Calculated properties

At the HSE06 level, C-site Co (CoC) in Si2CN4 in Aea2, No. 41 shows a nearest-neighbor Co-N distance (charge state +1) of 1.67 angstrom, an off-center distance of the Co dopant, charge state +1 of 1.00 angstrom, a nearest-neighbor Co-N distance (charge state 0) of 1.68 angstrom, an off-center distance of the Co dopant, charge state 0 of 1.06 angstrom, a nearest-neighbor Co-N distance (charge state -1) of 1.71 angstrom and an off-center distance of the Co dopant, charge state -1 of 0.92 angstrom.